Q: What does r2SCAN give for sodium ruthenium arsenide (NaRuAs) [P4/nmm]?
A: The D_calc is 5.78 g/cm^3, the decomposition energy (negative if stable) is -69 meV atom⁻¹, the atomisation energy per atom is 3.91 eV per atom and the DOS at EF is 0.26 per eV per atom.

Q: What does r2SCAN give for scandium rhodium boride (ScRh3B2) [P6222] (spin polarisation off)?
A: The D_calc is 8.41 g/cm^3, the atomisation energy per atom is 6.16 eV per atom and the DOS at EF is 0.464 per eV per atom.

Q: What does r2SCAN give for titanium technetium hydride (Ti3Tc2H2) [I4/mmm]?
A: The D_calc is 7.05 g/cm^3, the decomposition energy (negative if stable) is 9 meV atom⁻¹ and the DOS at EF is 0.40 per eV per atom.

Q: What does r2SCAN give for Na2MoO4 [Fddd]?
A: The D_calc is 3.27 g/cm^3, the decomposition energy (negative if stable) is 37 meV atom⁻¹ and the atomisation energy per atom is 4.94 eV per atom.
Experimentally, Na2MoO4 (cubic, H1_1 type, Fd-3m) has a density of 3.6 g/cm³.

Q: What does r²SCAN+rVV10 give for Ti2CClF [P3m1]?
A: The D_calc is 4.06 g/cm^3, the decomposition energy (negative if stable) is 25 meV atom⁻¹, the atomisation energy per atom is 5.97 eV per atom and the DOS at EF is 0.38 per eV per atom.

Q: What does r2SCAN give for Heusler Co2VSi?
A: The D_calc is 7.33 g/cm^3, the decomposition energy (negative if stable) is -59 meV atom⁻¹, the atomisation energy per atom is 5.16 eV per atom and the DOS at EF is 0.67 per eV per atom.

Task: estimate the r2SCAN result for ThCl3 [P63/m] (no spin).
Answer: D_calc 5.23 g/cm^3, atomisation energy per atom 4.74 eV per atom and DOS at EF 0.276 per eV per atom

Q: What does r²SCAN+rVV10 give for AgSbF4 [C2221]?
A: The D_calc is 5.44 g/cm^3, the decomposition energy (negative if stable) is 60 meV atom⁻¹ and the atomisation energy per atom is 3.64 eV per atom.

Task: estimate the r²SCAN+rVV10 result for KNaCeTeO6 [C2] (spin polarisation off).
Answer: D_calc 3.96 g/cm^3 and atomisation energy per atom 4.72 eV per atom

Q: What does r2SCAN give for MgSb2O4 [P21/c]?
A: The D_calc is 4.75 g/cm^3, the decomposition energy (negative if stable) is 114 meV atom⁻¹ and the atomisation energy per atom is 4.39 eV per atom.
As measured, MgSb2O4 (P42/mbc) has a density of 5.09 g/cm³.

Q: What does r2SCAN give for cerium manganese nitride (Ce2MnN3) [Immm]?
A: The D_calc is 7.60 g/cm^3, the decomposition energy (negative if stable) is -108 meV atom⁻¹, the atomisation energy per atom is 5.74 eV per atom and the DOS at EF is 0.70 per eV per atom.

Task: estimate the r2SCAN result for barium gold silicide (BaAuSi) [P63/mmc].
Answer: D_calc 7.38 g/cm^3, decomposition energy (negative if stable) 49 meV atom⁻¹, atomisation energy per atom 4.04 eV per atom and DOS at EF 0.68 per eV per atom

Q: What does r²SCAN+D4 give for WMoSe2S2 [P-6m2]?
A: The D_calc is 7.15 g/cm^3 and the decomposition energy (negative if stable) is 43 meV atom⁻¹.

Q: What does r2SCAN give for the Li-Hg compound Li3Hg [Fm-3m]?
A: The D_calc is 5.35 g/cm^3, the decomposition energy (negative if stable) is -7 meV atom⁻¹, the atomisation energy per atom is 1.58 eV per atom and the DOS at EF is 0.39 per eV per atom.

Q: What does optB86b-vdW give for Te2Se [C2]?
A: The D_calc is 6.16 g/cm^3 and the decomposition energy (negative if stable) is -13 meV atom⁻¹.

Q: What does optB86b-vdW give for the Pt-Ga compound Pt2Ga3 [P-3m1]?
A: The D_calc is 11.93 g/cm^3, the decomposition energy (negative if stable) is 6 meV atom⁻¹ and the DOS at EF is 0.23 per eV per atom.

Task: estimate the r2SCAN result for yttrium ruthenium phosphide (YRu2P2) [I4/mmm].
Answer: D_calc 7.54 g/cm^3, decomposition energy (negative if stable) -26 meV atom⁻¹, atomisation energy per atom 5.83 eV per atom and DOS at EF 0.38 per eV per atom

Q: What does r2SCAN give for Nb4CoBe [P4/mbm]?
A: The D_calc is 8.04 g/cm^3, the decomposition energy (negative if stable) is 33 meV atom⁻¹, the atomisation energy per atom is 5.80 eV per atom and the DOS at EF is 0.93 per eV per atom.

Q: What does r2SCAN give for Cs2BaF4 [I-42d]?
A: The D_calc is 5.22 g/cm^3, the decomposition energy (negative if stable) is 55 meV atom⁻¹ and the atomisation energy per atom is 4.36 eV per atom.

Q: What does PBEsol give for TlTa(BO3)2 [R-3]?
A: The D_calc is 6.38 g/cm^3.

Task: estimate the r2SCAN result for iron nitride (Fe2N) [Pnnm].
Answer: D_calc 6.95 g/cm^3, atomisation energy per atom 4.71 eV per atom and DOS at EF 0.535 per eV per atom
Experimentally, Fe2N (phase not stated) has a density of 7.08 g/cm³ (X-ray density).

Q: What does PBEsol give for titanium beryllium boride (Ti3Be4B4) [I4/mmm]?
A: The D_calc is 3.82 g/cm^3 and the DOS at EF is 0.33 per eV per atom.

Q: What does r2SCAN give for NbO2F [P4/mmm]?
A: The D_calc is 3.94 g/cm^3 and the atomisation energy per atom is 6.19 eV per atom.
Experiment gives NbO2F (Pm-3m) a density of 4 g/cm³.

Task: estimate the r²SCAN+rVV10 result for SrAs2 [I4/mmm].
Answer: D_calc 4.96 g/cm^3, decomposition energy (negative if stable) 213 meV atom⁻¹, atomisation energy per atom 3.42 eV per atom and DOS at EF 0.29 per eV per atom

Q: What does r²SCAN+rVV10 give for Ca3H4(CN2) [R-3m]?
A: The D_calc is 2.01 g/cm^3, the decomposition energy (negative if stable) is 27 meV atom⁻¹ and the atomisation energy per atom is 4.14 eV per atom.

Task: estimate the r²SCAN+rVV10 result for calcium gold antimonide (CaAuSb) [F-43m].
Answer: D_calc 7.81 g/cm^3, atomisation energy per atom 3.84 eV per atom and DOS at EF 0.01 per eV per atom

Task: estimate the r2SCAN result for PmTaO4 [C2/c].
Answer: D_calc 8.26 g/cm^3 and decomposition energy (negative if stable) -65 meV atom⁻¹

Q: What does optB86b-vdW give for copper mercury chloride (CuHg2Cl2) [P-4m2]?
A: The D_calc is 7.03 g/cm^3, the decomposition energy (negative if stable) is 119 meV atom⁻¹ and the DOS at EF is 0.61 per eV per atom.

Q: What does r2SCAN give for the Li-Ni-Zn compound Li4Ni3Zn3 [P4/mmm]?
A: The D_calc is 4.99 g/cm^3, the atomisation energy per atom is 2.56 eV per atom and the DOS at EF is 0.346 per eV per atom.

Task: estimate the r2SCAN result for WRu2B5 [P-6m2].
Answer: D_calc 9.67 g/cm^3, atomisation energy per atom 6.72 eV per atom and DOS at EF 0.422 per eV per atom

Q: What does r2SCAN give for LaBN2 [Cmc21]?
A: The D_calc is 5.49 g/cm^3, the decomposition energy (negative if stable) is 56 meV atom⁻¹ and the atomisation energy per atom is 6.43 eV per atom.

Task: estimate the r²SCAN+rVV10 result for PdIBr [P21/c].
Answer: D_calc 6.02 g/cm^3, decomposition energy (negative if stable) 0 meV atom⁻¹ and atomisation energy per atom 2.80 eV per atom